polar orthorhombic (Pca21) Hf$_{0.5}$Zr$_{0.5}$O$_2$ with Ce on 6.25% of the cation sites, (001) film at +2% biaxial strain, one quasi-random Hf15Zr15Ce2O64 cell | r2SCAN+rVV10 | cell volume per cation 34.95 Å3 | d$_{polar}$, anion average, referenced to fluorite sites 0.257 angstrom | mean of the two in-plane normal stresses (positive in tension) 8.1 GPa
gas-phase protolysis Cu(iPr-amd) + HI → CuI + HiPr-amd, HiPr-amd: N,N'-diisopropylacetamidine, iPr-amd: N,N'-diisopropylacetamidinate | ωB97X-D3(BJ) | length of the newly formed Cu–I bond in the first product 2.37 angstrom | Cu-I Mayer BO (bond formed, product 1) 1.04 | Cu Hirshfeld charge (first product) 0.36 e | H-N bond length in the second product (bond formed by the reaction) 1.01 angstrom | H–N Mayer bond order in the second product (new bond) 0.98
cubic cadmium sulphide [F$\bar{4}$3m], carbon-for-sulfur substitution (CS) | HSE06 (remark: a further charge may be stable; a charge may not be stable) | lowest stable charge state -2 e
post-reactive complex for MoCl$_4$ + AlI$_3$ → MoCl$_3$I + AlClI$_2$ (ligand exchange, gas phase), triplet | r2SCAN-D4//ωB97X-D3(BJ) (remark: not checked against measurements) | relative enthalpy at 298 K (vs. separated reactants) -86.9 kJ mol⁻¹
N_O defect in a-In-Ga-Zn-O with a cation ratio of In:Ga:Zn = 1:1:2, at an O site originally bonded to Ga at 1.86 Å, Ga at 1.88 Å, Zn at 1.99 Å | r2SCAN (remark: a learned potential made the glass; not checked against measurements, and a related check on crystals missed; a single hole may be bound too weakly; one site in one model) | acceptor level (0/-1) below E$_c$ 0.52 eV | acceptor level (0/-1) above E$_v$ 0.81 eV
wurtzite AlN [P63mc], interstitial C, charge 0, spin 1, about Cs symmetry | HSE06 (remark: the ground state is unsure) | spin population summed over all Al atoms 0.31 electrons | spin population summed over all C atoms 0.80 electrons | spin population summed over all N atoms 0.89 electrons
nickel monoaluminide (NiAl) [Pm$\bar{3}$m], in compression along [100], other stresses relaxed | r2SCAN (remark: past the first instability in r2SCAN) | stored elastic energy at 12% strain in compression 106.8 meV/atom | stored elastic energy at 14% strain in compression 162.7 meV/atom | stored elastic energy at 16% strain in compression 239.6 meV/atom | stored elastic energy at 18% strain in compression 342.0 meV/atom | stored elastic energy at 20% strain in compression 475.4 meV/atom | stored elastic energy at 22% strain in compression 645.3 meV/atom
diamond cubic silicon, manganese at an interstitial site (Mn$_\text{i}$), in its lowest form at each charge | HSE06 | formation energy relative to the unstrained crystal at -1.5% hydrostatic volume strain, charge +2, Fermi energy at the valence band edge 102 meV | formation energy relative to the unstrained crystal at +1.5% hydrostatic volume strain, charge +2, Fermi energy at the valence band edge -98 meV | formation energy relative to the unstrained crystal at -2% biaxial strain in the (001) plane, most stable orientation, defect charge +2, Fermi energy at the valence band edge 359 meV | formation energy relative to the unstrained crystal at +2% biaxial strain in the (001) plane, most stable orientation, defect charge +2, Fermi energy at the valence band edge 170 meV | formation energy at -1% strain under [110] uniaxial stress relative to the unstrained crystal, charge state +2, energetically most favourable orientation, Fermi level at the valence band maximum 187 meV | formation energy at +1% strain under [110] uniaxial stress relative to the unstrained crystal, charge state +2, energetically most favourable orientation, Fermi level at the valence band maximum 40 meV
Cu$_2$O(100) slab with 5.6 bridge-bonded OH per nm² (native Cu oxide model), reaction O-H* + Hf(NMe2)4 → O-Hf(NMe2)3* + HNMe2 (Hf(NMe2)4 = tetrakis(dimethylamido)hafnium) at a full inhibitor layer of acetylacetone (enol) (bound by Hacac + OH* → C5H7O2* + H2O; 2.8 per nm²), 1.43 nm² cell, gas at 10 Pa | transition-state theory on r2SCAN+rVV10 (remark: not checked against measurements; with estimated vibrations) | log10 of the net rate per site in s⁻¹ at 150 °C, for this reaction in the absence of competing ones -23.7 | log10 of the net rate per site in s⁻¹ at 250 °C, for this reaction in the absence of competing ones -20.2 | log10 of the net rate per site in s⁻¹ at 350 °C, for this reaction in the absence of competing ones -17.8
orthorhombic nickel monosilicide [Pnma], germanium–vacancy defect pair (GeNi–VNi), in the lowest form on its migration path | RPBE (remark: a rival form or path lies close; not checked against measurements) | lowest eigenvalue of the elastic dipole tensor (positive for lattice expansion) 1.6 eV | P$_2$, elastic dipole tensor eigenvalue with P$_1$ ≤ P$_2$ ≤ P$_3$ (positive for expansion) 2.5 eV | largest principal value of the elastic dipole tensor (positive for lattice expansion) 6.6 eV
amorphous HfO$_2$ with 6.7×10¹⁴ F atoms/cm², ligand transfer F* + Ga(NMe2)3 → NMe2* + GaF(NMe2)2, which hands NMe2 to a top Hf atom (originally bonded to 5 F and 1 O), 1.19 nm² cell | r2SCAN+rVV10 (remark: one patch of a glass that a learned potential made; the surface is metastable, as it has a lower form) | N-Hf separation at the saddle point (bond formed in the reaction) 2.12 angstrom | Ga-F separation at the saddle point (bond formed in the reaction) 1.85 angstrom | Ga-N separation at the saddle point (bond broken in the reaction) 2.91 angstrom | F-Hf separation at the saddle point (bond broken in the reaction) 2.14 angstrom | lower limit of the imaginary vibrational frequency at the transition state 81 cm-1
La-doped tetragonal (P42/nmc) Hf$_{0.5}$Zr$_{0.5}$O$_2$ with La on 6.25% of cation sites and compensating vacancies on 1.56% of O sites, clamped to the polar phase's (111) plane at -2% biaxial strain, in its own lowest orientation, one quasi-random Hf15Zr15La2O63 cell | r2SCAN+rVV10 (remark: the tetragonal cell is distorted, and is tetragonal only on average) | La effective coordination number 7.4 | mean La bond length 2.434 angstrom | Hf effective coordination number 6.5 | mean Hf bond length 2.127 angstrom | Zr effective coordination number 6.4 | mean Zr bond length 2.134 angstrom
hexagonal lanthana, carbon-for-lanthanum substitution (CLa), charge +3, spin 1, about C1 symmetry, nucleus: C with 3 O at 1.28 to 1.31 Å and 2 La at 3.10 to 3.21 Å, part of the defect, 3.82 Å from the atom with the most spin | DD-PBE0 on HSE06 geometries (remark: a lower, rearranged state exists; not fully relaxed) | carbon-13 contact hyperfine coupling -1.76 MHz | dipolar ¹³C hyperfine coupling constant T (A∥ = a$_{iso}$ + 2T) 0.34 MHz | Voronoi spin population of the atom -0.002 electrons
3C-SiC (space group F-43m) with 1.56% of the Si atoms replaced by Sb (7.6×10²⁰ cm⁻³), periodic array of neutral dopants, at the undoped r2SCAN lattice, no spin-orbit coupling | TASK on r2SCAN geometries (remark: not checked against measurements) | host-core-aligned shift of the valence band maximum (VBM) with doping -0.032 eV | unfolded spectral weight of the valence band maximum 99 % | proportion of the VBM wavefunction residing on Sb 0.6 % | energy shift of the bottom of the conduction band on doping, with the cores of the host atoms lined up -0.062 eV | unfolded spectral weight of the conduction band minimum 99 % | Sb contribution to the conduction band minimum 4.6 %
monoclinic zirconium dioxide, nitrogen-for-oxygen substitution (NO), on the 4e site with 3 Zr + 1 O neighbours at a mean 2.21 Å, with the pure elements as reservoirs | rev-vdW-DF2 with HSE06 band edges (remark: not checked against measurements) | energy of defect formation with the Fermi level at the gap centre 4.76 eV | q minimizing the formation energy E$_f$(q) at E$_F$ = E$_g$/2 above the VBM -1 e
reaction Rh(EtCp)* + O* → Rh* + cyclo[C(CH2CH3)(O)CHCHCHCH]* on Rh(211) | harmonic transition-state theory on optB88-vdW//rev-vdW-DF2 (remark: the same calculation in rev-vdW-DF2 missed its lab check on barriers; the saddle is only one stage's, and another may be higher; DFT didn't follow the whole path) | common logarithm of the rate constant of the forward reaction in s⁻¹ per site, at 200 °C and unit coverages -10.1 | common logarithm of the rate constant of the forward reaction in s⁻¹ per site, at 300 °C and unit coverages -6.2 | common logarithm of the rate constant of the forward reaction in s⁻¹ per site, at 400 °C and unit coverages -3.5 | lg(k$_{rev}$/s⁻¹) at 300 °C, site-normalised, unit coverages 4.6
α-cristobalite SiO2(101) with 4.9 single silanols per nm², reaction O-AlMe2* + NH2 → O-AlMe(CH2)* + NH3 (hydrogen abstraction by a radical; following O-H* + AlMe3 → O-AlMe2* + CH4; the grafted Al is bonded to one O and one OH of the surface), 1.63 nm² cell | transition-state theory on r2SCAN+rVV10 (remark: not checked against measurements; depends by tenths of an eV on whether the radical is hydrogen-bonded; depends on whether the radical takes a hydrogen bond) | log10 of the reaction rate per free site (s⁻¹) from the gas phase at 1 Torr and 100 °C 4.9 | log10 of the reaction rate per free site (s⁻¹) from the gas phase at 1 Torr and 200 °C 4.4 | log10 of the reaction rate per free site (s⁻¹) from the gas phase at 1 Torr and 300 °C 4.1 | log10 of the reaction rate per free site (s⁻¹) from the gas phase at 1 Torr and 400 °C 3.9 | log10 of the rate constant (s⁻¹) for reaction from the adsorbed state at 100 °C 10.7 | log10 of the rate constant (s⁻¹) for reaction from the adsorbed state at 200 °C 10.9
4H-silicon carbide, fluorine–vacancy defect pair (FC–VC), 4H polytype, charge +3, C1 symmetry | RPBE at r2SCAN's lattice | smallest bond length r(F–Si) at the defect centre 1.896 angstrom
(Zn, Hf)-codoped w-GaN with Zn on 8.33% and Hf on 8.33% of cation sites, (0001) film at -2% biaxial strain, one quasi-random Ga40Zn4Hf4N48 cell | r2SCAN+rVV10 (remark: this method missed its lab check) | ε$_∞$ perpendicular to c 5.55 | ε$_∞$,∥ 5.90
Si substituting for Rh at the Σ3 (111)[1-10] symmetric tilt grain boundary in CsCl-type RhAl, one solute atom per 0.61 nm² | PBEsol (remark: not checked against measurements; the fracture surfaces are metastable) | change in Griffith work of interfacial separation per solute atom (Rice-Wang, negative if embrittling), solute at the energetically preferred site on either fracture surface -1.16 eV
bare Cu(111) slab, reaction Hf(OiPr)4 → C12H27HfO4* + H* (by C-H scission; Hf(OiPr)4 = tetraisopropoxohafnium) at a full inhibitor layer of aniline (bound by aniline → C6H6N* + ½ H2; 5.4 per nm²), less one molecule per cell,, 1.48 nm² cell | r2SCAN+rVV10 | Bader partial charge on the reacting Cu atom in the transition-state structure 0.19 e | Bader partial charge on the reacting C atom in the transition-state structure -0.20 e | Bader partial charge on the reacting H atom in the transition-state structure -0.15 e
single interstitial Na atom in a-Ga$_2$O$_3$, Fermi level at mid-gap | HSE06 on r2SCAN geometries (remark: not checked against measurements; a learned potential made the glass) | ground-state charge state 1 e
initially bare GaN(10-10), after replacing 3.0 N per nm² by 3 Cl each, 0.99 nm² cell | RPBE//r2SCAN+rVV10 (remark: a rebuilt layer, which a real surface needn't reach) | change in the vacuum level from the unmodified surface, with potentials aligned deep in the slab 1.05 eV
a 5-layer stack of BN in Ab Ca Bc Ca Ac stacking, sites lettered from the bottom, anions in capitals | rev-vdW-DF2 (remark: not checked against measurements) | calculated electronic band gap 4.19 eV